Compound & Case & Functional & Remark & Result \\
\hline
F-43m GaSb host with phosphorus incorporated at 3.12% of the antimony lattice positions (5.5×10²⁰ cm⁻³) & non-SOC calculation, ordered array of charge-neutral dopants, undoped r2SCAN+rVV10 cell parameters & r²SCAN & not checked against measurements & conduction band velocity normalized to the undoped band's at the level one electron per dopant would reach (corrected for the dopant array's band folding) 0.97; Bloch character of the unfolded conduction band at the filling level for one electron per dopant atom 89 %; P-projected weight of the conduction band at the EF expected for one electron per dopant 3.2 %; projected weight of the undoped conduction band on the atom to be replaced, at the level one electron per dopant would reach 1.6 % \\
Ce-doped α-Ga2O3 (R-3c) with 3.12% of the Ga sites substituted (1.3×10²¹ cm⁻³) & regularly spaced neutral dopants, constrained to the pristine r2SCAN cell, no SO coupling & TASK on r²SCAN geometries & not checked against measurements; dopant states pin the Fermi level, so the carrier count is an estimate & conduction band velocity normalized to the undoped band's at the level one electron per dopant would reach (corrected for the dopant array's band folding) 0.88; Bloch character of the unfolded conduction band at the filling level for one electron per dopant atom 76 %; Ce-projected weight of the conduction band at the EF expected for one electron per dopant 13 %; projected weight of the undoped conduction band on the atom to be replaced, at the level one electron per dopant would reach 1.7 % \\
In2O3 in the Ia-3 structure with 3.12% substitution of In by B (9.5×10²⁰ cm⁻³) & ordered array of neutral impurities, 6 nearest-neighbor O, pure host's r2SCAN lattice, local symmetry 1, spin-orbit coupling neglected & HSE06 on r²SCAN geometries & not checked against measurements; another form is close in energy, and other methods may prefer it & conduction band velocity normalized to the undoped band's at the level one electron per dopant would reach (corrected for the dopant array's band folding) 0.97; Bloch character of the unfolded conduction band at the filling level for one electron per dopant atom 92 %; B-projected weight of the conduction band at the EF expected for one electron per dopant 0.3 %; projected weight of the undoped conduction band on the atom to be replaced, at the level one electron per dopant would reach 1.6 % \\
InGaZnO4 (R3m) with Re on 11.1% of the Zn sites (1.4×10²¹ cm⁻³) & crystal with Ga and Zn in separate layers, periodic array of neutral dopants, at the undoped r2SCAN lattice, site symmetry 1, no spin-orbit coupling & r²SCAN & not checked against measurements; another form is close in energy, and other methods may prefer it & doped-to-undoped band velocity ratio at the Fermi surface, corrected for supercell band folding 0.94; spectral weight of the unfolded band at the Fermi surface 91 %; site-projected band weight on Re (Fermi surface) 4.7 %; percentage contribution of the replaced atom to the undoped band at the Fermi level 0.8 % \\